Simulation summary

Q: What does PET-OMAD-S+D3(BJ) (machine-learned potential) give for AlGaTe5 (P1)?
A: The Al₂Te₅–Ga₂Te₅ mixing energy (C2/m endmembers as reference) is 1.484 meV atom⁻¹.

Task: estimate the DFT (LDA) result for Al3GaTe10 (P1) (remark: doubtful: it includes the strain energy of another functional's geometry).
Answer: Al₂Te₅–Ga₂Te₅ mixing energy (C2/m endmembers as reference) 1.166 meV atom⁻¹